Simulation summary

GGA-PBEsol predicts that Mo3V8 (space group C2/m, monoclinic) has a formation energy of -0.08 eV per atom.
HSE06+D3(BJ) predicts that Ge substituting for Al (GeAl) (site 2 of 4) in ordered AlTe0.5Se0.5 (space group P3m1, trigonal) (1 in 16) (remark: doubtful) has a net spin moment of the cell of 0.500 μB and a largest spin moment on one atom of 0.106 μB.
PBEsol+DMFT predicts that a neutral Co vacancy (VCo) (site 4 of 4) in Co8NbMg3 (space group P3m1, trigonal) (36-atom cell) has a largest lasting moment of a d shell in the paramagnet of 0.656 μB and a largest instantaneous moment of a d shell of 1.806 μB.
B1WC predicts that Na2LaYS4 (space group P2/m) has a computed band gap of 3.32 eV.